Simulation summary

[r²SCAN with semicore states] amorphous InGaZnO4 of low density (5.24 g/cm³), Zn atom (bonded to 4 O at 1.89 to 2.02 Å), defect-free, quenched sample 4 (remark: such values missed their lab check; a learned potential made the glass; the sign means little, as η is near 1): ⁶⁷Zn quadrupole coupling constant (C_Q) = 20.0 MHz